Calculations on W2V2S7Se (Pm) with PBE+D3(BJ) yield a cell length a of 5.488 Å, a b-axis length of 3.165 Å and a length of lattice vector c of 11.91 Å.